Simulation summary

Pt4Cu3Sn in I4/mmm, neutral Cu vacancy (next to 4 Cu and 8 Pt), 32-atom cell | HSEsol | near-Fermi-level density of states (DOS, window half-width ≈ 0.4 eV) 0.282 states/eV per atom
Sc6Al2O in Fm-3m, #225, S incorporated on the O sublattice, substituted fraction x = 1/4 | optB86b-vdW | near-Fermi-level density of states (DOS, window half-width ≈ 0.4 eV) 0.990 states/eV per atom
Sr5CaZn6 in C2/m, Hf substituting for Sr (site 3 of 3), 1 in 15 | WC | near-Fermi-level density of states (DOS, window half-width ≈ 0.4 eV) 0.675 states/eV per atom
Zr5Te4 in I4/m, #87 | HSE06 hybrid DFT | near-Fermi-level density of states (DOS, window half-width ≈ 0.4 eV) 0.530 states/eV per atom
AuAgCuIn3 in C2/m, #12 | BEEF-vdW | near-Fermi-level density of states (DOS, window half-width ≈ 0.4 eV) 0.337 states/eV per atom
Ni3ZnSi2 in P6/mmm, #191, neutral Zn-site vacancy, 36-atom simulation cell | AM05 | near-Fermi-level density of states (DOS, window half-width ≈ 0.4 eV) 0.461 states/eV per atom
PdCu4Sb in F-43m, #216, Li incorporated on the Cu sublattice, substituted fraction x = 1/16 | r²SCAN+rVV10 | near-Fermi-level density of states (DOS, window half-width ≈ 0.4 eV) 0.399 states/eV per atom
SrNiGa3 in I4mm, #107, neutral B in an interstitial position, 25-atom simulation cell | WC | near-Fermi-level density of states (DOS, window half-width ≈ 0.4 eV) 0.434 states/eV per atom
TaNi2S3 in P2_1/m, #11 | HSE06+D3(BJ) | near-Fermi-level density of states (DOS, window half-width ≈ 0.4 eV) 0.318 states/eV per atom
Mg2RhAl4Ge2 in C2/m, In substituting for Al, 1 in 16 | DFT (PBEsol) | near-Fermi-level density of states (DOS, window half-width ≈ 0.4 eV) 0.264 states/eV per atom
NbC (niobium(IV) carbide) in P6_3/mmc, #194 | r2SCAN meta-GGA | near-Fermi-level density of states (DOS, window half-width ≈ 0.4 eV) 0.371 states/eV per atom
alpha-iron disilicide, Li incorporated on the Fe sublattice, substituted fraction x = 1/8 | HSE06 hybrid DFT | near-Fermi-level density of states (DOS, window half-width ≈ 0.4 eV) 0.138 states/eV per atom
Zr5Sn3S in P6_3/mcm, #193, neutral Zr-site vacancy (8-fold site), 36-atom simulation cell | OFR2 | near-Fermi-level density of states (DOS, window half-width ≈ 0.4 eV) 0.591 states/eV per atom
Hf2Zr4PtAu3Ni2Al6 in Cm, #8 | r²SCAN+rVV10 | near-Fermi-level density of states (DOS, window half-width ≈ 0.4 eV) 0.450 states/eV per atom | formation energy referenced to the Amm2 phases of HfZr2Pt2NiAl3 and HfZr2Au2NiAl3 1.134 meV/atom
Ba3Rh7B2 in C2/m, #12, neutral B-site vacancy, 36-atom simulation cell | rev-vdW-DF2 | near-Fermi-level density of states (DOS, window half-width ≈ 0.4 eV) 1.073 states/eV per atom
La2Cu4Ga3Sn in C222 | HISS | near-Fermi-level density of states (DOS, window half-width ≈ 0.4 eV) 0.410 states/eV per atom
Sc6P3As2Sb in P-1 | TM | near-Fermi-level density of states (DOS, window half-width ≈ 0.4 eV) 0.172 states/eV per atom
Zr2ZnIn in Fmmm, #69 | DFT (PBEsol) | near-Fermi-level density of states (DOS, window half-width ≈ 0.4 eV) 0.748 states/eV per atom
Ta2AlRh5 in Fmm2, close pair | DFT (PBEsol) | near-Fermi-level density of states (DOS, window half-width ≈ 0.4 eV) 0.389 states/eV per atom | defect–defect interaction energy (negative if attractive) 0.644 eV
Sc3Rh2Pt in P4/mmm, #123 | HSE06 hybrid DFT | near-Fermi-level density of states (DOS, window half-width ≈ 0.4 eV) 0.370 states/eV per atom
ScTi2Ru3 in P4/mmm, #123 | DFT (PBEsol) | near-Fermi-level density of states (DOS, window half-width ≈ 0.4 eV) 0.402 states/eV per atom
ScFeIn5 in Pmmm, Cr substituting for Fe, 1 in 4 | r2SCAN meta-GGA | near-Fermi-level density of states (DOS, window half-width ≈ 0.4 eV) 0.416 states/eV per atom | degree of spin polarisation around EF -1.71 % | net spin magnetic moment per cell 1.674 μB | maximum spin magnetic moment on a single atom 3.602 μB
La2Pd2Bi in P4/mbm, #127, neutral Bi-on-La antisite, 30-atom simulation cell | TASK | near-Fermi-level density of states (DOS, window half-width ≈ 0.4 eV) 0.473 states/eV per atom
IrNiCu2Al4 in Cmm2, #35, Co incorporated on the Ir sublattice, substituted fraction x = 1/4 | HSE06 hybrid DFT | near-Fermi-level density of states (DOS, window half-width ≈ 0.4 eV) 0.221 states/eV per atom
Co3NiP4 in Pm, #6 | HSE06 hybrid DFT | near-Fermi-level density of states (DOS, window half-width ≈ 0.4 eV) 0.341 states/eV per atom
Hf2Ti3Nb3C4 in P3m1, neutral Hf-on-Nb antisite (site 1 of 3), 48-atom cell | DFT (PBEsol) | near-Fermi-level density of states (DOS, window half-width ≈ 0.4 eV) 0.652 states/eV per atom
TiMoAl6 in P4/mmm, #123, Hg incorporated on the Al sublattice (next to 8 Al and 4 Ti), substituted fraction x = 1/24 | DFT-LDA | near-Fermi-level density of states (DOS, window half-width ≈ 0.4 eV) 0.402 states/eV per atom
MgNiGa in P-62m, #189 | r²SCAN+rVV10 | near-Fermi-level density of states (DOS, window half-width ≈ 0.4 eV) 0.472 states/eV per atom
Zr6NO in R-3, #148, Se incorporated on the N sublattice, substituted fraction x = 1/4 | mBEEF | near-Fermi-level density of states (DOS, window half-width ≈ 0.4 eV) 0.604 states/eV per atom
ZrTaCo4 in F-43m, #216, Hf incorporated on the Zr sublattice, substituted fraction x = 1/4 | r²SCAN+rVV10 | near-Fermi-level density of states (DOS, window half-width ≈ 0.4 eV) 1.037 states/eV per atom | degree of spin polarisation around EF 2.47 % | net spin magnetic moment per cell 19.83 μB | maximum spin magnetic moment on a single atom 1.436 μB
V3Cr5 in Im-3m, #229, neutral vanadium-on-Cr antisite (next to 8 Cr), 32-atom simulation cell | r²SCAN+rVV10 | near-Fermi-level density of states (DOS, window half-width ≈ 0.4 eV) 0.814 states/eV per atom
ZrS in P4/nmm | r²SCAN+SOC | near-Fermi-level density of states (DOS, window half-width ≈ 0.4 eV) 0.594 states/eV per atom